Calculated properties

1. (001) Ge2NiSr surface (Cmcm), 8.3-Å-thick slab: r²SCAN surface energy 1.0 J/m2
2. (010) B4Mn surface (Pnnm), 10.7-Å-thick slab: PBEsol surface energy 4.2 J/m2
3. (110) OPdSc3 surface (Cmcm), 12.7-Å-thick slab: HSE06 (remark: doubtful: it includes the strain energy of another functional's geometry) surface energy 1.4 J/m2
4. ZrNb3Al2C2 (P3m1), (11-20) surface, 4.7 Å film: r²SCAN surface energy 2.5 J/m2
5. (110) MgPd2Zr surface (Fm-3m), 4.6-Å-thick slab: mBEEF surface energy 1.3 J/m2
6. (110) AgAlCuTi surface (P4mm), 4.0-Å-thick slab: LDA (remark: doubtful: it includes the strain energy of another functional's geometry) surface energy 2.0 J/m2
7. (010) HfNiP surface (Pnma), 5.5-Å-thick slab: HSE06 (remark: doubtful: it includes the strain energy of another functional's geometry) surface energy 2.2 J/m2
8. (010) BMn2 surface (Fddd), 3.5-Å-thick slab: HSE06 (remark: doubtful: it includes the strain energy of another functional's geometry) surface energy -0.3 J/m2
9. (010) CY3 surface (Immm), 5.0-Å-thick slab: HSE06 (remark: doubtful: it includes the strain energy of another functional's geometry) surface energy 0.8 J/m2
10. (110) MoNbW2 surface (Fm-3m), 6.7-Å-thick slab: HSE06 (remark: doubtful: it includes the strain energy of another functional's geometry) surface energy 3.5 J/m2
11. (11-20) IrO3 surface (R-3c), 9.6-Å-thick slab: r²SCAN surface energy 1.0 J/m2
12. (110) half-Heusler NiSbSc surface (F-43m), 10.7-Å-thick slab: PBEsol surface energy 1.6 J/m2
13. (110) ordered NiGa0.8Al0.2 surface (P4/mmm), 4.1-Å-thick slab: HSE06 (remark: doubtful: it includes the strain energy of another functional's geometry) surface energy 1.4 J/m2
14. (100) ε-Ag3Sn surface (Pmmn), 9.6-Å-thick slab: r²SCAN surface energy 0.7 J/m2
15. BeTl2GeTe4 (I-42m), (001) surface, 6.5 Å film: PBEsol surface energy 0.5 J/m2
16. (010) Al2Fe3 surface (Fdd2), 6.1-Å-thick slab: MEAM (force field) (remark: doubtful: the cells may differ in a second way, such as a distortion that only some of them made, so their differences needn't come from the stated change) surface energy 1.8 J/m2
17. (0001) N2Zr3 surface (R-3c), 7.8-Å-thick slab: PET-MAD-S 1.6 (machine-learned potential) surface energy 2.6 J/m2
18. (010) C4Mo2NbTi surface (C2/m), 4.6-Å-thick slab: HSE06 (remark: doubtful: it includes the strain energy of another functional's geometry) surface energy 3.2 J/m2
19. Na5InO4 (Pmmn), (010) surface, 7.6 Å film: r²SCAN+D4 surface energy 0.8 J/m2
20. Ca2GeS4 (Fddd), (001) surface, 11.3 Å film: LDA (remark: doubtful: it includes the strain energy of another functional's geometry) surface energy 0.5 J/m2
21. (001) CaInMg surface (Pnma), 17.5-Å-thick slab: HSE06 (remark: doubtful: it includes the strain energy of another functional's geometry) surface energy 0.8 J/m2
22. (10-10) ordered In0.5Ga0.5O surface (R-3m), 4.3-Å-thick slab: MACE-MPA-0+D3(BJ) (machine-learned potential) surface energy 1.0 J/m2
23. (110) BCo surface (Pnma), 6.5-Å-thick slab: PET-OMat-S (machine-learned potential) surface energy 2.6 J/m2
24. Cd2SnO4 (C2/m), (010) surface, 8.2 Å film: r²SCAN+rVV10 surface energy 1.3 J/m2
25. (001) LaO4V surface (I4_1/a), 5.9-Å-thick slab: HSE06 surface energy 0.6 J/m2
26. (100) AgAl2CuSe4 surface (I-42m), 8.4-Å-thick slab: PET-OMat-S (machine-learned potential) surface energy 0.8 J/m2
27. (11-20) ilmenite-type CaO3Sn surface, 11.0-Å-thick slab: BLYP (remark: doubtful: it includes the strain energy of another functional's geometry) surface energy 0.9 J/m2
28. (100) Au2BaBiSb surface (P4/nmm), 4.9-Å-thick slab: SOGGA (remark: doubtful: it includes the strain energy of another functional's geometry) surface energy 0.6 J/m2
29. (100) In3TiZr4 surface (I4/mmm), 6.5-Å-thick slab: r²SCAN surface energy 1.5 J/m2
30. (110) GaNSr surface (P4/nmm), 10.7-Å-thick slab: vdW-DF2 (remark: doubtful: it includes the strain energy of another functional's geometry) surface energy 0.4 J/m2
31. SnGeSeTe (R3m), (11-20) surface, 4.2 Å film: WC (remark: doubtful: it includes the strain energy of another functional's geometry) surface energy 0.3 J/m2
32. (11-20) AuNi2Sn4 surface (R-3m), 4.2-Å-thick slab: r²SCAN+rVV10 surface energy 1.1 J/m2